Computed values

| Crystal | Symmetry | Case | Theory | (PF/τ)_max (300 K) [×10¹⁰ W/(m K² s)] | (PF/τ)_max (600 K) [×10¹⁰ W/(m K² s)] | (PF/τ)_max (900 K) [×10¹⁰ W/(m K² s)] |
|---|---|---|---|---|---|---|
| rhombohedral KNO3 (potassium nitrate) | R3m | holes | r2SCAN + SOC | 10 | 19 | 20 |